DFT results

HSE06 (relaxed in HSE06) run on single N-for-O substitution in amorphous-phase InGaZnO4, fourfold O site in the pristine host, with Ga at 2.02 Å and In at 2.11, 2.16 and 2.29 Å (remark: a learned potential made the glass; not checked against measurements, and a related check on crystals missed; one site in one model; includes a lasting rearrangement of the glass) finished: trap depth E_c − E_t (0/+1) = 0.78 eV, trap level E_t − E_v (-1/+1) = 1.75 eV, trap level E_t − E_v (0/+1) = 1.95 eV